Calculated properties

We ran DD-PBE0 on r2SCAN+rVV10 geometries on the perovskite modification of BaSnO3 ((110) film at +2% biaxial strain, space group Cmmm) (remark: not checked against measurements) and found that its theoretical electronic band gap is 2.4 eV.

When polar orthorhombic (Pca21) HfO2 with Y on 3.12% of the cation sites and Ta on 3.12% of the cation sites (stress-free, one quasi-random Hf30YTaO64 cell, uniform polarization reversal with oxygen crossing the cation planes, through Pbcm) is calculated with HSE06 on r2SCAN+rVV10 geometries, the theoretical electronic band gap (at the transition state) is 5.4 eV.

When a bilayer of GaSe-type In2SSe (S-In-In-Se from the bottom) on InSe in AbbA CaaC stacking (sites lettered from the bottom, anions in capitals, strained to a common lattice) is calculated with HSE06 on r2SCAN+rVV10 geometries (remark: not checked against measurements), the theoretical electronic band gap is 1.9 eV.

We ran DFT (PBEsol) on zinc blende Al0.83Sc0.17N with Y on 16.7% of the cation sites (stress-free, one quasi-random Al32Sc8Y8N48 cell) (remark: the same calculation in HSE06 missed its lab check) and found that its theoretical electronic band gap (counting any defect levels) is 2.6 eV.

When rutile TiO2 with 1 V for Ti and 1 N for O in 8 formula units (lowest arrangement found, stress-free, space group Cm) is calculated with DFT (PBEsol) (remark: not checked against measurements), the theoretical electronic band gap is 1.6 eV.

When ZrO2 in the tetragonal P42/nmc structure with In replacing 6.25% of the cations, charge-balanced by vacancies on 1.56% of the O sites (stress-free, one quasi-random Zr30In2O63 cell) is calculated with DFT (PBEsol) (remark: not checked against measurements), the theoretical electronic band gap (counting any defect levels) is 3.6 eV.

When Hf0.5Zr0.5O2 in the tetragonal P42/nmc structure with Ga replacing 6.25% of the cations, charge-balanced by vacancies on 1.56% of the O sites (clamped to the polar phase's (111) plane at -3% biaxial strain, in its own lowest orientation, one quasi-random Hf15Zr15Ga2O63 cell) is calculated with HSE06 on r2SCAN+rVV10 geometries (remark: not checked against measurements; the tetragonal cell is distorted, and is tetragonal only on average), the theoretical electronic band gap (counting any defect levels) is 5.7 eV.

We ran DD-PBE0 on r2SCAN+rVV10 geometries on a rutile TiO2 supercell (16 formula units) containing 1 oxygen vacancy and 2 Lu substituting for Ti (lowest arrangement found, stress-free, space group P1) (remark: not checked against measurements; the rutile cell can't hold a distortion that may lower it; 4f levels left out) and found that its theoretical electronic band gap is 3.5 eV.

We ran r2SCAN+rVV10 on perovskite CaTiO3 with 1 Al for Ti and 1 interstitial H in 8 formula units (lowest arrangement found, stress-free, space group P1) (remark: not checked against measurements) and found that its theoretical electronic band gap is 2.8 eV.

We ran DD-PBE0 on r2SCAN+rVV10 geometries on strontium titanium oxide (SrTiO3) in Cc (remark: its symmetry isn't settled) and found that its theoretical electronic band gap is 3.4 eV. Measurements on SrTiO3 (cubic perovskite, Pm-3m) find a band gap of 3.3 eV (indirect, approximate).

We ran r2SCAN+rVV10 on tetragonal (P42/nmc) HfO2 with Sm on 12.5% of the cation sites and compensating vacancies on 3.12% of the O sites (stress-free, one quasi-random Hf28Sm4O62 cell) (remark: not checked against measurements; the tetragonal cell is distorted, and is tetragonal only on average; nearer to cubic than to tetragonal; 4f levels left out) and found that its theoretical electronic band gap (counting any defect levels) is 4.8 eV.

We ran r2SCAN+rVV10 on calcium- and germanium-codoped wurtzite AlN, with 8.33% and 8.33% of cation sites occupied, respectively (stress-free, one quasi-random Al40Ca4Ge4N48 cell) (remark: the same calculation in HSE06 missed its lab check) and found that its theoretical electronic band gap (counting any defect levels) is 3.0 eV.

We ran HSE06 on r2SCAN+rVV10 geometries on 6.25% Ce-substituted polar orthorhombic HfO2 (Pca21) with layer-by-layer dopant filling of adjacent cation planes normal to b (stress-free, Hf30Ce2O64 cell, lowest unconstrained path found for polarization reversal in 32 formula units) and found that its theoretical electronic band gap (at the transition state) is 4.1 eV.

When a 4-layer stack of MoSe2 in AbA CaC AbA BcB stacking (sites lettered from the bottom, anions in capitals) is calculated with rev-vdW-DF2 (remark: not checked against measurements), the theoretical electronic band gap is 0.9 eV.

We ran HSE06 on r2SCAN+rVV10 geometries on Al0.67Sc0.33N:La (16.7 cat%), layered hexagonal structure with the layers fixed flat (clamped to the wurtzite phase's (0001) plane at +2% biaxial strain, one quasi-random Al24Sc16La8N48 cell) (remark: this method missed its lab check) and found that its theoretical electronic band gap (counting any defect levels) is 2.0 eV.

We ran DFT (LDA) on Al-substituted polar orthorhombic HfO2 with Al on 12.5% of cation sites and 3.12% of the O sites vacant to compensate it ((001) film at 0% biaxial strain, one quasi-random Hf28Al4O62 cell) (remark: not checked against measurements; a more distorted form of the stress-free polar phase is lower) and found that its theoretical electronic band gap (counting any defect levels) is 3.8 eV.

When calcium- and tin-codoped wurtzite AlN, with 4.17% and 4.17% of cation sites occupied, respectively (stress-free, one quasi-random Al44Ca2Sn2N48 cell) is calculated with hybrid DFT (HSE06) (remark: this method missed its lab check), the theoretical electronic band gap (counting any defect levels) is 4.4 eV.

We ran HSE06 on r2SCAN+rVV10 geometries on La-doped m-Hf0.5Zr0.5O2 (P21/c), 6.25 cat% La, with 1.56% compensating O vacancies (stress-free, one quasi-random Hf15Zr15La2O63 cell) (remark: not checked against measurements) and found that its theoretical electronic band gap (counting any defect levels) is 5.0 eV.

We ran HSE06 on r2SCAN+rVV10 geometries on Ga0.75Sc0.25N:Gd (16.7 cat%), layered hexagonal structure with the layers fixed flat (stress-free, one quasi-random Ga28Sc12Gd8N48 cell) (remark: this method missed its lab check; 4f levels left out) and found that its theoretical electronic band gap (counting any defect levels) is 2.3 eV.

We ran HSE06 on r2SCAN+rVV10 geometries on an anatase TiO2 supercell of 8 formula units with 2 Sb substituting for Ti and 2 N for O (lowest arrangement found, stress-free, space group Pmm2) (remark: not checked against measurements) and found that its theoretical electronic band gap is 2.8 eV.

We ran HSE06 on r2SCAN+rVV10 geometries on polar orthorhombic (Pca21) ZrO2 with Ca on 3.12% of the cation sites and compensating vacancies on 1.56% of the O sites (clamped to the polar phase's (001) plane at +1% biaxial strain, in its own lowest orientation, one quasi-random Zr31CaO63 cell) (remark: not checked against measurements) and found that its theoretical electronic band gap (counting any defect levels) is 5.0 eV.

When cation-deficient rocksalt Al0.75Sc0.25N with 12.5% Si and 4.17% compensating vacancies on the cation sublattice (stress-free, one quasi-random Al28Sc12Si6N48 cell) is calculated with HSE06 on r2SCAN+rVV10 geometries (remark: this method missed its lab check), the theoretical electronic band gap (counting any defect levels) is 2.8 eV.

When tetragonal (P42/nmc) ZrO2 with Sm on 12.5% of the cation sites and compensating vacancies on 3.12% of the O sites (stress-free, one quasi-random Zr28Sm4O62 cell) is calculated with DFT (PBEsol) (remark: not checked against measurements; 4f levels left out), the theoretical electronic band gap (counting any defect levels) is 3.9 eV.

When the 180° domain wall on (100) in polar orthorhombic (Pca21) ZrO2 (with the tetragonal pattern kept and the polar layers shifted by half a cell, strained across the polar axis by 0% along a and -1.5% along b) is calculated with HSE06 on r2SCAN+rVV10 geometries (remark: not checked against measurements), the theoretical electronic band gap (of a single domain, on the supercell's k-mesh) is 5.5 eV, the theoretical electronic band gap (with the walls, on the supercell's k-mesh) is 5.5 eV, the E_VBM − E_VBM(single domain) is 0.02 eV and the ΔE_CBM (vs. single domain) is 0.05 eV.

We ran r2SCAN+rVV10 on Ba-substituted perovskite SrTiO3 (4 Ba on Sr sites per 8 formula units) (one quasi-random cell, (001) film at +2% biaxial strain, space group Ama2) (remark: not checked against measurements; for one orientation of the dopants) and found that its theoretical electronic band gap is 2.6 eV.

We ran HSE06 on r2SCAN+rVV10 geometries on AlN (wurtzite), Sb content 16.7% of cation sites (stress-free, one quasi-random Al40Sb8N48 cell) (remark: this method missed its lab check) and found that its theoretical electronic band gap (counting any defect levels) is 1.1 eV.

We ran HSE06 on r2SCAN+rVV10 geometries on La-doped anatase TiO2 with 2 La substituting for Ti and 1 oxygen vacancy per 16 formula units (lowest arrangement found, stress-free, space group P1) (remark: not checked against measurements; the anatase cell is partly reconstructed; functionals give different space groups) and found that its theoretical electronic band gap is 3.7 eV.

We ran HSE06 on r2SCAN+rVV10 geometries on GaN (wurtzite), La content 16.7% of cation sites ((0001) film at +2% biaxial strain, one quasi-random Ga40La8N48 cell, lowest unconstrained path found for polarization reversal in 48 formula units) and found that its theoretical electronic band gap (at the transition state) is 2.3 eV.

When polar orthorhombic (Pca21) HfO2 with La on 6.25% of the cation sites, Sc on 6.25% of the cation sites and compensating vacancies on 3.12% of the O sites (stress-free, one quasi-random Hf28La2Sc2O62 cell) is calculated with HSE06 on r2SCAN+rVV10 geometries (remark: not checked against measurements), the theoretical electronic band gap (counting any defect levels) is 5.0 eV.

We ran r2SCAN+rVV10 on Hf0.5Zr0.5O2 in the tetragonal P42/nmc structure with Sc replacing 6.25% of the cations, charge-balanced by vacancies on 1.56% of the O sites (clamped to the polar phase's (111) plane at +3% biaxial strain, in its own lowest orientation, one quasi-random Hf15Zr15Sc2O63 cell) (remark: not checked against measurements; the tetragonal cell is distorted, and is tetragonal only on average) and found that its theoretical electronic band gap (counting any defect levels) is 4.3 eV.

We ran HSE06 on r2SCAN+rVV10 geometries on Gd-substituted polar orthorhombic ZrO2 with Gd on 6.25% of cation sites and 1.56% of the O sites vacant to compensate it ((111) film at 0% biaxial strain, one quasi-random Zr30Gd2O63 cell, uniform polarization reversal through the tetragonal structure) (remark: 4f levels left out) and found that its theoretical electronic band gap (at the transition state) is 5.3 eV.

When the perovskite modification of LaAlO3 ((001) film at +3% biaxial strain, space group Imma) is calculated with HSE06 on r2SCAN+rVV10 geometries (remark: not checked against measurements), the theoretical electronic band gap is 4.8 eV.